DFT results

r2SCAN+rVV10 shifted to the HSE06 gap predicts that C$_{11}$H$_{14}$AuCl$_{4}$NOS (P$\bar{1}$) has an E$_{onset}$ (direct absorption, α = 1/μm) of 3.06 eV, a calculated E$_{onset}$ − E$_{g}$ of 0.22 eV, an E$_{onset}$ (direct absorption, α = 10/μm) of 3.92 eV, a direct absorption coefficient at 589 nm of 0.00 per μm and a theoretical maximum power conversion efficiency of a 0.5 μm thick solar cell from direct absorption of 4.5 %.

r2SCAN+rVV10 shifted to the HSE06 gap gives CsH2F (Pmmn) an E$_{onset}$ (direct absorption, α = 1/μm) of 6.83 eV, a calculated E$_{onset}$ − E$_{g}$ of 0.17 eV, an E$_{onset}$ (direct absorption, α = 10/μm) of 8.04 eV, a direct absorption coefficient at 589 nm of 0.00 per μm and a theoretical maximum power conversion efficiency of a 0.5 μm thick solar cell from direct absorption of 0.0 %.

r2SCAN+rVV10 shifted to the HSE06 gap predicts that C$_{18}$H$_{16}$Ge (C2/c) has an E$_{onset}$ (direct absorption, α = 1/μm) of 4.45 eV, a calculated E$_{onset}$ − E$_{g}$ of 0.02 eV, an E$_{onset}$ (direct absorption, α = 10/μm) of 4.45 eV, a direct absorption coefficient at 589 nm of 0.00 per μm and a theoretical maximum power conversion efficiency of a 0.5 μm thick solar cell from direct absorption of 0.0 %.

r2SCAN+U shifted to the HSE06 gap predicts that NiCo$_{2}$AsO$_{6}$ (R3) has an E$_{onset}$ (direct absorption, α = 1/μm) of 4.01 eV, a calculated E$_{onset}$ − E$_{g}$ of 0.01 eV, an E$_{onset}$ (direct absorption, α = 10/μm) of 4.04 eV, a direct absorption coefficient at 589 nm of 0.00 per μm and a theoretical maximum power conversion efficiency of a 0.5 μm thick solar cell from direct absorption of 0.0 %.

r2SCAN+rVV10 shifted to the HSE06 gap predicts that ErY3S6 (R-3) (remark: 4f levels left out) has an E$_{onset}$ (direct absorption, α = 1/μm) of 3.76 eV, a calculated E$_{onset}$ − E$_{g}$ of 0.14 eV, an E$_{onset}$ (direct absorption, α = 10/μm) of 4.07 eV, a direct absorption coefficient at 589 nm of 0.00 per μm and a theoretical maximum power conversion efficiency of a 0.5 μm thick solar cell from direct absorption of 0.5 %.

r2SCAN+rVV10 shifted to the HSE06 gap gives C$_{6}$H$_{5}$NO$_{5}$S (P$\bar{1}$) an E$_{onset}$ (direct absorption, α = 1/μm) of 4.81 eV, a calculated E$_{onset}$ − E$_{g}$ of 0.04 eV, an E$_{onset}$ (direct absorption, α = 10/μm) of 5.10 eV, a direct absorption coefficient at 589 nm of 0.00 per μm and a theoretical maximum power conversion efficiency of a 0.5 μm thick solar cell from direct absorption of 0.0 %.

r2SCAN+rVV10 shifted to the HSE06 gap gives dimercury sulfate (Hg$_{2}$SO$_{4}$) (P2/c) an E$_{onset}$ (direct absorption, α = 1/μm) of 4.18 eV, a calculated E$_{onset}$ − E$_{g}$ of 1.06 eV, an E$_{onset}$ (direct absorption, α = 10/μm) of 4.44 eV, a direct absorption coefficient at 589 nm of 0.00 per μm and a theoretical maximum power conversion efficiency of a 0.5 μm thick solar cell from direct absorption of 0.0 %.

r2SCAN+rVV10 shifted to the HSE06 gap predicts that C$_{6}$H$_{7}$N$_{3}$ (P2$_{1}$/c) has an E$_{onset}$ (direct absorption, α = 1/μm) of 4.33 eV, a calculated E$_{onset}$ − E$_{g}$ of 0.11 eV, an E$_{onset}$ (direct absorption, α = 10/μm) of 4.47 eV, a direct absorption coefficient at 589 nm of 0.00 per μm and a theoretical maximum power conversion efficiency of a 0.5 μm thick solar cell from direct absorption of 0.0 %.

r2SCAN+U shifted to the HSE06 gap predicts that miguelromeroite (Mn$_{5}$(HAsO$_{4}$)$_{2}$(AsO$_{4}$)$_{2}$·4H$_{2}$O) has an E$_{onset}$ (direct absorption, α = 1/μm) of 4.62 eV, a calculated E$_{onset}$ − E$_{g}$ of 0.88 eV, an E$_{onset}$ (direct absorption, α = 10/μm) of 5.80 eV, a direct absorption coefficient at 589 nm of 0.00 per μm and a theoretical maximum power conversion efficiency of a 0.5 μm thick solar cell from direct absorption of 0.0 %.

r2SCAN shifted to the HSE06 gap gives NaAg2InF6 (P21/c) an E$_{onset}$ (direct absorption, α = 1/μm) of 4.39 eV, a calculated E$_{onset}$ − E$_{g}$ of 0.76 eV, an E$_{onset}$ (direct absorption, α = 10/μm) of 6.73 eV, a direct absorption coefficient at 589 nm of 0.00 per μm and a theoretical maximum power conversion efficiency of a 0.5 μm thick solar cell from direct absorption of 0.0 %.

r2SCAN shifted to the HSE06 gap gives Li$_{3}$DyY$_{2}$S$_{6}$ (C2/m) (remark: 4f levels left out) an E$_{onset}$ (direct absorption, α = 1/μm) of 3.91 eV, a calculated E$_{onset}$ − E$_{g}$ of 1.03 eV, an E$_{onset}$ (direct absorption, α = 10/μm) of 3.96 eV, a direct absorption coefficient at 589 nm of 0.00 per μm and a theoretical maximum power conversion efficiency of a 0.5 μm thick solar cell from direct absorption of 0.1 %.

r2SCAN shifted to the HSE06 gap predicts that Nd(SeO3)Cl (Pnma) (remark: 4f levels left out) has an E$_{onset}$ (direct absorption, α = 1/μm) of 5.77 eV, a calculated E$_{onset}$ − E$_{g}$ of 0.10 eV, an E$_{onset}$ (direct absorption, α = 10/μm) of 6.05 eV, a direct absorption coefficient at 589 nm of 0.00 per μm and a theoretical maximum power conversion efficiency of a 0.5 μm thick solar cell from direct absorption of 0.0 %.

r2SCAN shifted to the HSE06 gap predicts that RbLiBeH$_{4}$ (P2$_{1}$/m) has an E$_{onset}$ (direct absorption, α = 1/μm) of 6.08 eV, a calculated E$_{onset}$ − E$_{g}$ of 0.07 eV, an E$_{onset}$ (direct absorption, α = 10/μm) of 6.27 eV, a direct absorption coefficient at 589 nm of 0.00 per μm and a theoretical maximum power conversion efficiency of a 0.5 μm thick solar cell from direct absorption of 0.0 %.

r2SCAN+rVV10 shifted to the HSE06 gap predicts that C$_{14}$H$_{12}$F$_{2}$N$_{2}$O$_{3}$ (P$\bar{1}$) has an E$_{onset}$ (direct absorption, α = 1/μm) of 4.16 eV, a calculated E$_{onset}$ − E$_{g}$ of 0.02 eV, an E$_{onset}$ (direct absorption, α = 10/μm) of 4.16 eV, a direct absorption coefficient at 589 nm of 0.00 per μm and a theoretical maximum power conversion efficiency of a 0.5 μm thick solar cell from direct absorption of 0.0 %.

r2SCAN shifted to the HSE06 gap gives monoclinic caesium hydrogen sulphate an E$_{onset}$ (direct absorption, α = 1/μm) of 8.81 eV, a calculated E$_{onset}$ − E$_{g}$ of 1.37 eV, an E$_{onset}$ (direct absorption, α = 10/μm) of 9.34 eV, a direct absorption coefficient at 589 nm of 0.00 per μm and a theoretical maximum power conversion efficiency of a 0.5 μm thick solar cell from direct absorption of 0.0 %.

r2SCAN+U shifted to the HSE06 gap predicts that Li$_{4}$CrO$_{4}$ (Cmcm) has an E$_{onset}$ (direct absorption, α = 1/μm) of 3.60 eV, a calculated E$_{onset}$ − E$_{g}$ of 0.27 eV, an E$_{onset}$ (direct absorption, α = 10/μm) of 3.69 eV, a direct absorption coefficient at 589 nm of 0.00 per μm and a theoretical maximum power conversion efficiency of a 0.5 μm thick solar cell from direct absorption of 0.8 %.